Computed values

Crystal  Symmetry  Functional  Magnetic moment [μB per atom]
FeNaAs₂O₇  C2  r2SCAN+U  0.0
Al₂RhFe  I4/mmm  DFT-r2SCAN  0.0
NiCuSrF₆  C2  r2SCAN+U  0.0
SrMo₃O₁₄P₂  P2₁/m  r2SCAN+U  0.0
ZrMnCs₂Se₄  Fddd  r2SCAN+rVV10  0.0
Ni₂Ti₃VP₆O₂₄  P1  r2SCAN+U  0.1
AlAu₃Ti₂  P2/m  DFT-r2SCAN  0.0
Al₂₄MnCr  C2/m  DFT-r2SCAN  0.0